With HSE06 ΔSCF on r2SCAN+rVV10 geometries, we obtain for a C atom (in C4H12NSi; bonded to 3 H and Si; C-Si 1.84 Å) of the adsorbed product of the step SiMe2(NMe2)2 → SiMe2(NMe2)* + NMe2* on clean α-Al2O3(0001) surface (coverage = 0.73/nm2) (remark: not checked against measurements; the product may have lower forms) a C 1s binding energy shift relative to C bonded to 3 H and one Si in gas-phase SiMe2(NMe2)2 of -1.01 eV. With HSE06 ΔSCF on r2SCAN+rVV10 geometries, we obtain for a C atom (in C4H10Al; bonded to 2 H, C and Al; C-C 1.54 Å, C-Al 1.97 Å) of the adsorbed product of the step O-H* + AlEt3 → O-AlEt2* + C2H6 on (101) surface of α-cristobalite SiO2 with a single-silanol density of 4.9 nm⁻² (coverage = 0.61/nm2) (remark: not checked against measurements; the product may have lower forms) a core-level shift (CLS) of C 1s relative to carbon bonded to 2 H, one C and one Al in the free AlEt3 molecule of -0.38 eV. Calculations on a C atom (in C6H14NSi; bonded to 3 H and C; one of 4 alike) of reacted SiH3(NiPr2) (split into C6H14NSi (on Ir) and 3 × H (on Ir)) on clean (111) surface of iridium (coverage = 0.98/nm2) with PBEsol ΔSCF on r2SCAN+rVV10 geometries (remark: not checked against measurements; other products may be lower; the hole is probably overscreened in this small cell; a charge-transfer final state, so the main line may lie higher) yield a binding-energy shift ΔE_B of the C 1s level from that of C bound to 3 H and one C in gaseous SiH3(NiPr2) after addition of the adsorbate-free surface's work function φ of 0.06 eV. With RPBE ΔSCF on r2SCAN+rVV10 geometries, we obtain for a C atom (in C8H13Pt; bonded to H and 2 C, and to 2 W of the surface; one of 2 alike) of reacted Pt(MeCp)Me3 (split into C8H13Pt (on W) and CH3 (on W)) on clean (110) surface of tungsten (coverage = 0.88/nm2) (remark: not checked against measurements; other products may be lower) a core-level C 1s binding-energy shift (relative to C bonded to H, 2 C and Pt in gaseous Pt(MeCp)Me3, 1.43, 1.43 and 2.33 Å from its heavy neighbours, after adding the adsorbate-free surface's work function) of -0.87 eV. Calculations on a C atom (bonded to H, 2 C and Ru; C-C 1.42 to 1.51 Å, C-Ru 2.21 Å; one of 3 alike) of intact adsorbed (benzene)(1,3-cyclohexadiene)ruthenium on 0.25 ML O(hcp)/Ru(0001)-(2×2) (coverage = 0.99/nm2) with RPBE ΔSCF on r2SCAN+rVV10 geometries (remark: not checked against measurements; the hole is probably overscreened in this small cell) yield a core-level C 1s binding-energy shift (relative to C bonded to H, 2 C and Ru in gaseous Ru(C6H6)(chd), 1.43, 1.52 and 2.16 Å from its heavy neighbours, after adding the adsorbate-free surface's work function) of -0.08 eV. Calculations on a C atom (bonded to 4 Si at 1.85 to 1.97 Å; 3.7 Å from the defect's centre; 3.9 Å into the 4H-SiC from the interface at the Si face (0001) of 4H-SiC) at interstitial H (charge -1; 2.5 Å into the 4H-SiC from the interface at the Si face (0001) of 4H-SiC) in a stack of nitrided SiO2 on the 4H-SiC{0001} faces with PBEsol ΔSCF on HSE06 geometries (remark: atoms' shifts narrowly missed their lab check; one small model of the interface) yield a C 1s binding energy shift with respect to the same atom without the defect of -0.56 eV, a C 1s core-level shift in the initial-state approximation, with respect to the same atom in the absence of the defect of -0.53 eV and a C 1s ΔBE, final-state part (with defect minus without, same atom) of -0.03 eV. Calculations on a C atom (in C12H30HfN3; bonded to 3 H and C; one of 6 alike) of the adsorbed product of the step O-H* + Hf(NEt2)4 → O-Hf(NEt2)3* + HNEt2 on hydroxylated monoclinic HfO2(-111), with 2.3 terminal OH and 2.3 bridging OH per nm² (coverage 0.76 per nm²) with PBEsol ΔSCF on r2SCAN+rVV10 geometries (remark: not checked against measurements; the product may have lower forms) yield a core-level C 1s binding-energy shift (relative to C bonded to 3 H and C in gaseous Hf(NEt2)4) of -0.35 eV. With HSE06 ΔSCF on r2SCAN+rVV10 geometries, we obtain for a C atom (in C3H9Si; bonded to 3 H and Si; one of 3 alike) of the adsorbed product of the step SiMe3Cl → SiMe3* + Cl* on pristine p(2×2)-reconstructed Si(100) with buckled dimers (coverage = 0.85/nm2) (remark: not checked against measurements; the product may have lower forms) a ΔBE(C 1s) vs. C bonded to 3 H and 1 Si in Me3SiCl(g) of -1.16 eV. Calculations on a C atom (bonded to 3 H and Al; one of 2 alike) of intact adsorbed AlMe2Cl on clean amorphous InGaZnO4 (coverage = 0.86/nm2) with r2SCAN ΔSCF on r2SCAN+rVV10 geometries (remark: not checked against measurements; one small patch, and a learned potential made the glass; at best metastable, as a reacted form is lower) yield a C 1s core-electron binding energy shift (ΔCEBE) relative to C attached to 3 H and Al in an isolated (CH3)2AlCl molecule of -0.91 eV, an initial-state part of the C 1s shift (relative to C bonded to 3 H and Al in gaseous AlMe2Cl) of -0.04 eV and a final-state (screening) part of the C 1s shift (relative to C bonded to 3 H and Al in gaseous AlMe2Cl) of -0.87 eV. Calculations on a C atom (in CO; bonded to O, and to Ni of the surface) of reacted Cr(CO)6 (split into C5CrO5 (on Al and Ni) and CO (on Ni)) on clean (110) surface of NiAl (coverage = 1.08/nm2) with PBEsol ΔSCF on r2SCAN+rVV10 geometries (remark: not checked against measurements; other products may be lower) yield a C 1s core-electron binding energy shift (ΔCEBE) from the C with bonded neighbours O and Cr in Cr(CO)6 vapour, once the pre-adsorption work function is added to the surface value of -2.57 eV. Calculations on a C atom (in CH3; bonded to 3 H, and to Si of the surface) of reacted AlMe3 (split into C2H6Al (on Ge) and CH3 (on Si)) on H:Si0.5Ge0.5(100)-(2×1) with both atoms of every dimer singly H-terminated (coverage = 0.82/nm2) with HSE06 ΔSCF on r2SCAN+rVV10 geometries (remark: not checked against measurements; one random arrangement of the alloy; other products may be lower) yield a C 1s CLS (reference: C bonded to 3 H and Al in TMAl gas) of -0.64 eV. Calculations on a C atom (in CH3; bonded to 3 H, and to 3 Mo of the surface) of the adsorbed product of the step NMe2* → NMe* + CH3* (earlier: NMe2 is adsorbed alone) on clean (110) surface of molybdenum (coverage = 0.89/nm2) with RPBE ΔSCF on r2SCAN+rVV10 geometries (remark: not checked against measurements; the product may have lower forms) yield a core-level C 1s binding-energy shift (relative to C bonded to 3 H and N in gaseous HNMe2, after adding the adsorbate-free surface's work function) of -2.60 eV. With HSE06 ΔSCF on r2SCAN+rVV10 geometries, we obtain for a C atom (bonded to H and 2 C, and to N of the surface; C-C 1.46 to 1.57 Å, C-surface N 1.54 Å) of intact adsorbed aniline on pristine (0001) facet of β-phase Si3N4 (coverage = 0.67/nm2) (remark: not checked against measurements; the surface is metastable, as it has a lower form) a core-level C 1s binding-energy shift (relative to C bonded to H and 2 C in gaseous aniline, 1.39 and 1.40 Å from its heavy neighbours) of 2.25 eV. Calculations on a C atom (bonded to 3 C, and to Ru of the surface) of intact adsorbed Ru(EtCp)2 on clean (110) surface of RuAl (coverage = 1.00/nm2) with PBEsol ΔSCF on r2SCAN+rVV10 geometries (remark: not checked against measurements; partly dissociated, with a bond stretched by over 18%; at best metastable, as a reacted form is lower) yield a core-level C 1s binding-energy shift (relative to C bonded to 3 C and Ru in gaseous Ru(EtCp)2, after adding the adsorbate-free surface's work function) of -0.81 eV. With r2SCAN ΔSCF on r2SCAN+rVV10 geometries, we obtain for a C atom (in C6H18N3Ti; bonded to 3 H and N; one of 6 alike) of the adsorbed product of the step O-H* + Ti(NMe2)4 → O-Ti(NMe2)3* + HNMe2 on amorphous Ta2O5 with a surface OH density of 4.7 nm⁻² (coverage = 0.79/nm2) (remark: not checked against measurements; one small patch, and a learned potential made the glass; the surface is metastable, as it has a lower form; the product may have lower forms) a shift in carbon 1s binding energy from that of carbon bonded to 3 H and N in gaseous tetrakis(dimethylamino)titanium of -0.85 eV, an initial-state part of the C 1s shift (relative to C bonded to 3 H and N in gaseous Ti(NMe2)4) of 0.11 eV and a final-state (screening) part of the C 1s shift (relative to C bonded to 3 H and N in gaseous Ti(NMe2)4) of -0.96 eV. With PBEsol ΔSCF on r2SCAN geometries, we obtain for a carbon vacancy adjacent to a carbon vacancy in 4H-silicon carbide in P6_3mc (4H polytype, charge 0, on the C site with 4 Si at 1.89 Å, atom: C with 4 Si at 1.87 to 1.93 Å, 3.0 Å from the defect) (remark: such values missed their lab check) a carbon 1s core-electron binding energy minus its value at the same site in the defect-free lattice of 0.20 eV and a C 1s BE shift referenced to the mean over C sites in the pristine host of 0.22 eV. With RPBE ΔSCF on r2SCAN+rVV10 geometries, we obtain for a C atom (in C2H5S; bonded to 3 H and C) of reacted EtSH (split into C2H5S (on Si) and H (on Si)) on clean NiSi(010) surface (indexed in Pnma with b as the shortest axis) (coverage = 0.89/nm2) (remark: not checked against measurements; the thin slab distorts; the surface is metastable, as it has a lower form; other products may be lower) a core-level C 1s binding-energy shift (relative to C bonded to 3 H and C in gaseous EtSH, after adding the adsorbate-free surface's work function) of -1.13 eV. Calculations on a C atom (bonded to 2 H, O and C) of intact adsorbed EtOH on hydroxylated wurtzite ZnO(0001) (5.6 bridging OH/nm²) (coverage = 0.92/nm2) with PBEsol ΔSCF on r2SCAN+rVV10 geometries (remark: not checked against measurements; the slab has an unscreened polarization field; at best metastable, as a reacted form is lower; a bond of the surface opens) yield a core-level C 1s binding-energy shift (relative to C bonded to 2 H, O and C in gaseous EtOH) of -2.34 eV. Calculations on a C atom (bonded to 3 H and N; one of 3 alike) of intact adsorbed NMe3 on clean (111) surface of copper (coverage = 1.14/nm2) with RPBE ΔSCF on r2SCAN+rVV10 geometries (remark: not checked against measurements) yield a core-level C 1s binding-energy shift (relative to C bonded to 3 H and N in gaseous NMe3, after adding the adsorbate-free surface's work function) of -0.91 eV.